Relaxed structures from a DFT study of SiMe3Cl adsorbed on bare 4H-SiC(11-20)

They can include metastable forms and reference structures, such as a clean host or a free molecule. Learned potentials proposed many of the starting structures, and made any amorphous part.

A slab (C59ClH9Si57), relaxed in r2SCAN+rVV10 with the first 48 atoms held:
126
Lattice="10.6518 0 0 0 10.0683 0 0 0 30" pbc="T T F"
C 5.322 3.176 5
C 10.648 3.176 5
C 0.009 8.21 5
C 5.334 8.21 5
C 3.58 0.685 5.093
C 8.906 0.686 5.093
C 1.751 5.72 5.093
C 7.077 5.72 5.093
Si 0.177 4.915 5.233
Si 5.503 4.915 5.233
Si 5.154 9.95 5.233
Si 10.48 9.95 5.233
Si 3.742 2.418 5.278
Si 9.068 2.418 5.278
Si 1.589 7.452 5.278
Si 6.915 7.453 5.278
Si 2.654 0.008 6.533
Si 7.98 0.009 6.532
C 0.896 0.635 6.545
C 6.222 0.635 6.545
Si 0.884 2.519 6.497
Si 6.21 2.519 6.497
Si 2.677 5.043 6.533
Si 8.003 5.043 6.533
C 4.435 5.669 6.545
C 9.761 5.669 6.545
Si 4.447 7.553 6.497
Si 9.773 7.553 6.497
C 2.646 3.164 6.559
C 7.971 3.164 6.558
C 2.685 8.198 6.559
C 8.011 8.198 6.559
C 3.536 0.614 8.109
C 8.862 0.615 8.109
Si 3.553 2.506 8.117
Si 8.879 2.507 8.117
C 0.009 3.133 8.095
C 5.335 3.133 8.095
Si 0.018 5.021 8.114
Si 5.344 5.021 8.114
C 1.795 5.648 8.109
C 7.121 5.649 8.109
Si 1.778 7.54 8.117
Si 7.104 7.542 8.118
C 5.322 8.167 8.096
C 10.648 8.167 8.095
Si 5.313 10.055 8.114
Si 10.639 10.055 8.114
C 0.887 0.617 9.645
Si 0.883 2.512 9.644
Si 6.208 2.509 9.645
C 2.66 3.143 9.645
C 7.985 3.144 9.644
Si 2.669 5.03 9.645
Si 7.994 5.03 9.645
C 4.445 5.652 9.644
C 9.771 5.651 9.645
Si 4.449 7.548 9.645
Si 9.773 7.547 9.645
C 2.671 8.178 9.644
C 7.998 8.178 9.645
Si 2.666 10.065 9.646
Si 7.986 10.066 9.645
C 6.21 0.615 9.65
C 3.54 0.615 11.18
C 8.861 0.614 11.181
Si 3.555 2.505 11.172
Si 8.878 2.506 11.17
C 0.007 3.133 11.194
C 5.336 3.131 11.195
Si 0.018 5.021 11.174
Si 5.344 5.019 11.172
C 1.793 5.649 11.181
C 7.121 5.649 11.181
Si 1.777 7.542 11.171
Si 7.101 7.542 11.171
C 5.323 8.17 11.192
C 10.646 8.168 11.196
Si 5.318 10.059 11.196
Si 10.639 10.056 11.174
C 0.904 0.635 12.739
C 2.644 3.164 12.728
C 7.971 3.164 12.729
C 4.433 5.67 12.735
C 9.76 5.67 12.746
C 2.686 8.2 12.727
C 8.007 8.197 12.735
Si 2.666 0.013 12.758
Si 7.975 0.01 12.758
C 6.215 0.626 12.77
Si 0.887 2.518 12.789
Si 6.209 2.511 12.795
Si 2.679 5.042 12.754
Si 8.001 5.041 12.757
Si 4.449 7.555 12.785
Si 9.768 7.553 12.794
Si 3.73 2.41 14.014
Si 9.076 2.422 14.002
Si 5.497 4.915 14.043
Si 6.896 7.447 14.002
Si 1.589 7.455 14.001
Si 10.489 9.952 14.045
Si 0.18 4.917 14.052
C 3.581 0.678 14.196
C 8.921 0.691 14.188
C 1.754 5.723 14.2
C 7.075 5.714 14.202
Si 5.2 9.974 14.18
C 0.002 3.179 14.293
C 5.311 3.18 14.283
C 0.009 8.212 14.293
C 5.316 8.194 14.287
Cl 6.171 0.564 16.228
H 3.543 8.257 16.428
H 6.269 7.146 16.917
H 3.025 9.832 17.048
C 3.58 8.925 17.29
Si 5.34 9.285 17.72
C 6.438 7.798 17.775
H 7.494 8.076 17.797
H 3.102 8.434 18.142
H 6.223 7.227 18.683
C 5.514 0.276 19.235
H 4.919 1.187 19.152
H 6.553 0.559 19.409
H 5.165 9.79 20.111

A slab (C59ClH9Si57), relaxed in r2SCAN+rVV10 with the first 48 atoms held:
126
Lattice="10.6518 0 0 0 10.0683 0 0 0 30" pbc="T T F"
C 5.322 3.176 5
C 10.648 3.176 5
C 0.009 8.21 5
C 5.334 8.21 5
C 3.58 0.685 5.093
C 8.906 0.686 5.093
C 1.751 5.72 5.093
C 7.077 5.72 5.093
Si 0.177 4.915 5.233
Si 5.503 4.915 5.233
Si 5.154 9.95 5.233
Si 10.48 9.95 5.233
Si 3.742 2.418 5.278
Si 9.068 2.418 5.278
Si 1.589 7.452 5.278
Si 6.915 7.453 5.278
Si 2.654 0.008 6.533
Si 7.98 0.009 6.532
C 0.896 0.635 6.545
C 6.222 0.635 6.545
Si 0.884 2.519 6.497
Si 6.21 2.519 6.497
Si 2.677 5.043 6.533
Si 8.003 5.043 6.533
C 4.435 5.669 6.545
C 9.761 5.669 6.545
Si 4.447 7.553 6.497
Si 9.773 7.553 6.497
C 2.646 3.164 6.559
C 7.971 3.164 6.558
C 2.685 8.198 6.559
C 8.011 8.198 6.559
C 3.536 0.614 8.109
C 8.862 0.615 8.109
Si 3.553 2.506 8.117
Si 8.879 2.507 8.117
C 0.009 3.133 8.095
C 5.335 3.133 8.095
Si 0.018 5.021 8.114
Si 5.344 5.021 8.114
C 1.795 5.648 8.109
C 7.121 5.649 8.109
Si 1.778 7.54 8.117
Si 7.104 7.542 8.118
C 5.322 8.167 8.096
C 10.648 8.167 8.095
Si 5.313 10.055 8.114
Si 10.639 10.055 8.114
C 0.887 0.617 9.644
C 6.212 0.618 9.644
Si 0.883 2.512 9.645
Si 6.208 2.514 9.646
C 2.659 3.143 9.645
C 7.986 3.144 9.644
Si 2.671 5.03 9.645
Si 7.991 5.031 9.646
C 9.771 5.651 9.644
Si 4.449 7.543 9.645
Si 9.774 7.546 9.644
C 2.672 8.177 9.644
C 7.998 8.178 9.645
Si 2.663 10.063 9.644
Si 7.989 10.065 9.644
C 4.447 5.649 9.65
C 3.536 0.613 11.18
C 8.864 0.615 11.181
Si 3.555 2.506 11.171
Si 8.879 2.508 11.171
C 0.01 3.133 11.196
C 5.334 3.135 11.194
Si 0.019 5.021 11.173
Si 5.339 5.025 11.197
C 1.797 5.647 11.182
C 7.116 5.649 11.179
Si 1.78 7.539 11.17
Si 7.103 7.539 11.172
C 5.321 8.165 11.195
C 10.65 8.167 11.193
Si 5.313 10.053 11.173
Si 10.639 10.055 11.173
C 0.898 0.634 12.745
C 6.225 0.638 12.738
C 2.65 3.161 12.736
C 7.971 3.166 12.727
C 9.752 5.67 12.735
C 2.686 8.195 12.73
C 8.014 8.199 12.727
Si 2.656 0.004 12.756
Si 7.979 0.008 12.754
Si 0.887 2.518 12.793
Si 6.207 2.524 12.791
Si 2.683 5.043 12.76
Si 7.991 5.047 12.756
C 4.443 5.659 12.771
Si 4.449 7.543 12.794
Si 9.771 7.552 12.787
Si 3.763 2.407 13.996
Si 9.065 2.422 14.005
Si 0.163 4.918 14.04
Si 6.932 7.443 14.014
Si 1.581 7.452 14.001
Si 5.16 9.947 14.043
Si 10.477 9.95 14.051
C 3.583 0.675 14.2
C 8.905 0.689 14.199
Si 5.46 4.944 14.187
C 1.734 5.72 14.192
C 7.081 5.711 14.195
C 5.335 3.164 14.295
C 10.647 3.178 14.294
C 0.004 8.212 14.291
C 5.35 8.212 14.281
Cl 4.531 5.745 16.209
H 2.211 3.605 16.43
H 3.197 2.149 16.676
H 6.184 2.837 16.82
C 2.873 3.088 17.131
Si 4.3 4.148 17.658
C 5.932 3.291 17.78
H 2.269 2.832 18.007
H 6.726 3.985 18.061
H 5.877 2.504 18.538
H 2.957 5.71 19.025
C 3.887 5.155 19.163
H 4.679 5.864 19.405
H 3.756 4.488 20.02

A slab (C59ClH9Si57), relaxed in r2SCAN+rVV10 with the first 48 atoms held:
126
Lattice="10.6518 0 0 0 10.0683 0 0 0 30" pbc="T T F"
C 5.322 3.176 5
C 10.648 3.176 5
C 0.009 8.21 5
C 5.334 8.21 5
C 3.58 0.685 5.093
C 8.906 0.686 5.093
C 1.751 5.72 5.093
C 7.077 5.72 5.093
Si 0.177 4.915 5.233
Si 5.503 4.915 5.233
Si 5.154 9.95 5.233
Si 10.48 9.95 5.233
Si 3.742 2.418 5.278
Si 9.068 2.418 5.278
Si 1.589 7.452 5.278
Si 6.915 7.453 5.278
Si 2.654 0.008 6.533
Si 7.98 0.009 6.532
C 0.896 0.635 6.545
C 6.222 0.635 6.545
Si 0.884 2.519 6.497
Si 6.21 2.519 6.497
Si 2.677 5.043 6.533
Si 8.003 5.043 6.533
C 4.435 5.669 6.545
C 9.761 5.669 6.545
Si 4.447 7.553 6.497
Si 9.773 7.553 6.497
C 2.646 3.164 6.559
C 7.971 3.164 6.558
C 2.685 8.198 6.559
C 8.011 8.198 6.559
C 3.536 0.614 8.109
C 8.862 0.615 8.109
Si 3.553 2.506 8.117
Si 8.879 2.507 8.117
C 0.009 3.133 8.095
C 5.335 3.133 8.095
Si 0.018 5.021 8.114
Si 5.344 5.021 8.114
C 1.795 5.648 8.109
C 7.121 5.649 8.109
Si 1.778 7.54 8.117
Si 7.104 7.542 8.118
C 5.322 8.167 8.096
C 10.648 8.167 8.095
Si 5.313 10.055 8.114
Si 10.639 10.055 8.114
C 0.887 0.617 9.645
C 6.21 0.616 9.65
Si 0.883 2.511 9.644
Si 6.209 2.509 9.645
C 2.659 3.144 9.644
C 7.985 3.144 9.644
Si 2.669 5.03 9.644
Si 7.994 5.03 9.645
C 4.445 5.652 9.643
C 9.771 5.651 9.645
Si 4.449 7.548 9.645
Si 9.773 7.547 9.645
C 2.671 8.178 9.644
C 7.998 8.178 9.646
Si 2.666 10.064 9.647
Si 7.986 10.065 9.645
C 3.54 0.615 11.181
C 8.861 0.613 11.182
Si 3.555 2.505 11.169
Si 8.877 2.505 11.171
C 0.007 3.133 11.194
C 5.337 3.131 11.194
Si 0.017 5.021 11.174
Si 5.344 5.019 11.172
C 1.792 5.649 11.18
C 7.121 5.648 11.181
Si 1.776 7.542 11.171
Si 7.101 7.542 11.174
C 5.323 8.17 11.19
C 10.645 8.167 11.197
Si 5.318 10.059 11.195
Si 10.639 10.055 11.175
C 0.904 0.634 12.741
C 2.642 3.164 12.724
C 7.972 3.164 12.731
C 4.432 5.671 12.733
C 9.76 5.669 12.747
C 2.686 8.2 12.726
C 8.005 8.195 12.74
Si 2.667 0.012 12.76
Si 7.974 0.008 12.758
C 6.215 0.627 12.768
Si 0.886 2.517 12.788
Si 6.21 2.512 12.796
Si 2.679 5.042 12.752
Si 8 5.042 12.758
Si 4.449 7.555 12.783
Si 9.768 7.552 12.796
Si 3.734 2.413 14.001
Si 9.075 2.421 14.003
Si 5.496 4.919 14.042
Si 6.893 7.446 14.014
Si 1.593 7.452 14.002
Si 10.487 9.95 14.046
Si 0.18 4.916 14.052
C 3.583 0.681 14.2
C 8.917 0.689 14.192
C 1.755 5.72 14.199
C 7.075 5.712 14.202
Si 5.203 9.971 14.177
C 0.003 3.176 14.295
C 5.308 3.185 14.28
C 0.013 8.211 14.294
C 5.312 8.193 14.283
Cl 6.242 0.515 16.212
H 2.97 9.238 16.445
H 3.025 2.062 16.924
H 4.164 8.117 17.105
C 3.586 9.017 17.319
H 4.487 2.852 17.534
Si 4.666 0.395 17.706
C 3.792 2.027 17.699
H 2.93 8.825 18.174
H 3.303 2.179 18.666
C 5.692 0.153 19.234
H 6.272 9.299 19.179
H 6.382 0.984 19.388
H 5.039 0.092 20.109

A slab (C59ClH9Si57), relaxed in r2SCAN+rVV10 with the first 48 atoms held:
126
Lattice="10.6518 0 0 0 10.0683 0 0 0 30" pbc="T T F"
C 5.322 3.176 5
C 10.648 3.176 5
C 0.009 8.21 5
C 5.334 8.21 5
C 3.58 0.685 5.093
C 8.906 0.686 5.093
C 1.751 5.72 5.093
C 7.077 5.72 5.093
Si 0.177 4.915 5.233
Si 5.503 4.915 5.233
Si 5.154 9.95 5.233
Si 10.48 9.95 5.233
Si 3.742 2.418 5.278
Si 9.068 2.418 5.278
Si 1.589 7.452 5.278
Si 6.915 7.453 5.278
Si 2.654 0.008 6.533
Si 7.98 0.009 6.532
C 0.896 0.635 6.545
C 6.222 0.635 6.545
Si 0.884 2.519 6.497
Si 6.21 2.519 6.497
Si 2.677 5.043 6.533
Si 8.003 5.043 6.533
C 4.435 5.669 6.545
C 9.761 5.669 6.545
Si 4.447 7.553 6.497
Si 9.773 7.553 6.497
C 2.646 3.164 6.559
C 7.971 3.164 6.558
C 2.685 8.198 6.559
C 8.011 8.198 6.559
C 3.536 0.614 8.109
C 8.862 0.615 8.109
Si 3.553 2.506 8.117
Si 8.879 2.507 8.117
C 0.009 3.133 8.095
C 5.335 3.133 8.095
Si 0.018 5.021 8.114
Si 5.344 5.021 8.114
C 1.795 5.648 8.109
C 7.121 5.649 8.109
Si 1.778 7.54 8.117
Si 7.104 7.542 8.118
C 5.322 8.167 8.096
C 10.648 8.167 8.095
Si 5.313 10.055 8.114
Si 10.639 10.055 8.114
C 0.887 0.617 9.645
C 6.21 0.615 9.65
Si 0.883 2.511 9.644
Si 6.209 2.509 9.644
C 2.659 3.144 9.644
C 7.985 3.144 9.644
Si 2.669 5.03 9.644
Si 7.994 5.03 9.645
C 4.445 5.652 9.643
C 9.771 5.651 9.645
Si 4.449 7.548 9.645
Si 9.773 7.547 9.645
C 2.671 8.178 9.644
C 7.998 8.178 9.646
Si 2.666 10.064 9.647
Si 7.986 10.065 9.645
C 3.54 0.615 11.181
C 8.861 0.613 11.182
Si 3.556 2.505 11.169
Si 8.878 2.505 11.17
C 0.007 3.133 11.194
C 5.337 3.131 11.194
Si 0.017 5.021 11.174
Si 5.344 5.019 11.172
C 1.793 5.649 11.18
C 7.121 5.648 11.181
Si 1.776 7.542 11.171
Si 7.102 7.542 11.174
C 5.323 8.17 11.19
C 10.646 8.167 11.197
Si 5.319 10.058 11.195
Si 10.639 10.055 11.175
C 0.904 0.634 12.741
C 2.643 3.164 12.724
C 7.973 3.164 12.73
C 4.432 5.671 12.733
C 9.761 5.669 12.747
C 2.686 8.2 12.726
C 8.006 8.195 12.74
Si 2.667 0.012 12.76
Si 7.974 0.008 12.758
C 6.216 0.627 12.768
Si 0.886 2.517 12.788
Si 6.21 2.512 12.796
Si 2.679 5.042 12.753
Si 8.001 5.042 12.758
Si 4.45 7.555 12.783
Si 9.768 7.552 12.796
Si 3.735 2.413 14.002
Si 9.075 2.421 14.002
Si 5.497 4.918 14.043
Si 6.894 7.446 14.013
Si 1.593 7.452 14.002
Si 10.488 9.95 14.046
Si 0.181 4.916 14.052
C 3.583 0.681 14.201
C 8.918 0.689 14.192
C 1.755 5.72 14.2
C 7.075 5.712 14.202
Si 5.203 9.971 14.177
C 0.003 3.177 14.295
C 5.309 3.184 14.28
C 0.013 8.211 14.295
C 5.313 8.193 14.281
Cl 6.244 0.512 16.205
H 2.873 9.277 16.488
H 4.141 8.116 16.878
H 3.154 2.096 16.982
C 3.579 8.969 17.262
Si 4.688 0.307 17.712
C 3.844 1.951 17.815
H 4.563 2.772 17.816
H 3.021 8.66 18.151
H 3.265 1.999 18.742
H 6.289 9.089 19.083
C 5.734 10.02 19.205
H 6.45 0.753 19.396
H 5.095 9.921 20.087

A slab (C59ClH9Si57), relaxed in r2SCAN+rVV10 with the first 48 atoms held:
126
Lattice="10.6518 0 0 0 10.0683 0 0 0 30" pbc="T T F"
C 5.322 3.176 5
C 10.648 3.176 5
C 0.009 8.21 5
C 5.334 8.21 5
C 3.58 0.685 5.093
C 8.906 0.686 5.093
C 1.751 5.72 5.093
C 7.077 5.72 5.093
Si 0.177 4.915 5.233
Si 5.503 4.915 5.233
Si 5.154 9.95 5.233
Si 10.48 9.95 5.233
Si 3.742 2.418 5.278
Si 9.068 2.418 5.278
Si 1.589 7.452 5.278
Si 6.915 7.453 5.278
Si 2.654 0.008 6.533
Si 7.98 0.009 6.532
C 0.896 0.635 6.545
C 6.222 0.635 6.545
Si 0.884 2.519 6.497
Si 6.21 2.519 6.497
Si 2.677 5.043 6.533
Si 8.003 5.043 6.533
C 4.435 5.669 6.545
C 9.761 5.669 6.545
Si 4.447 7.553 6.497
Si 9.773 7.553 6.497
C 2.646 3.164 6.559
C 7.971 3.164 6.558
C 2.685 8.198 6.559
C 8.011 8.198 6.559
C 3.536 0.614 8.109
C 8.862 0.615 8.109
Si 3.553 2.506 8.117
Si 8.879 2.507 8.117
C 0.009 3.133 8.095
C 5.335 3.133 8.095
Si 0.018 5.021 8.114
Si 5.344 5.021 8.114
C 1.795 5.648 8.109
C 7.121 5.649 8.109
Si 1.778 7.54 8.117
Si 7.104 7.542 8.118
C 5.322 8.167 8.096
C 10.648 8.167 8.095
Si 5.313 10.055 8.114
Si 10.639 10.055 8.114
C 0.89 0.617 9.643
Si 0.885 2.512 9.643
Si 6.206 2.508 9.642
C 2.66 3.143 9.643
C 7.984 3.142 9.641
Si 2.67 5.029 9.642
Si 7.991 5.027 9.641
C 4.446 5.652 9.649
C 9.768 5.651 9.642
Si 9.773 7.545 9.642
C 2.673 8.179 9.648
C 7.996 8.178 9.645
Si 2.669 10.067 9.648
Si 7.985 10.067 9.643
C 6.208 0.612 9.651
Si 4.448 7.545 9.653
Si 5.321 0.001 11.212
C 3.543 0.615 11.18
C 8.867 0.614 11.174
Si 3.554 2.506 11.173
Si 8.88 2.506 11.165
C 0.008 3.132 11.191
C 5.334 3.13 11.184
Si 0.016 5.02 11.169
Si 5.336 5.018 11.188
C 1.792 5.649 11.175
C 7.113 5.647 11.172
Si 1.778 7.54 11.17
Si 7.102 7.535 11.165
C 5.329 8.174 11.223
C 10.647 8.169 11.194
Si 10.644 10.06 11.173
Si 7.973 0.024 12.747
C 0.912 0.634 12.738
C 2.643 3.164 12.728
C 7.967 3.159 12.716
Si 2.676 5.04 12.749
Si 7.989 5.033 12.739
C 9.744 5.669 12.732
C 2.688 8.206 12.74
C 8.004 8.207 12.716
Si 2.684 0.024 12.769
C 6.215 0.61 12.759
Si 0.888 2.518 12.788
Si 6.202 2.503 12.778
C 4.435 5.669 12.753
Si 4.431 7.542 12.772
Si 9.765 7.552 12.781
Si 3.729 2.406 14.025
Si 9.068 2.424 13.992
Si 0.16 4.915 14.036
Si 6.978 7.428 14.003
Si 1.554 7.455 13.978
Si 10.487 9.959 14.037
C 3.599 0.673 14.193
C 8.92 0.693 14.179
C 5.318 3.166 14.242
Si 5.44 4.92 14.153
C 1.723 5.731 14.168
C 7.06 5.706 14.169
C 10.646 3.18 14.286
C 10.637 8.216 14.285
Si 5.314 0.063 14.35
C 5.343 8.199 14.371
H 6.322 1.645 15.932
C 6.128 0.575 15.96
H 7.069 0.056 16.144
Cl 4.41 5.548 16.095
Si 4.841 7.706 16.091
H 3.093 9.424 16.358
H 2.395 7.801 16.513
H 5.436 0.397 16.79
C 3.262 8.421 16.76
H 7.078 7.141 17.001
C 6.191 7.66 17.37
H 6.482 8.653 17.706
H 3.315 8.473 17.851
H 5.818 7.1 18.231
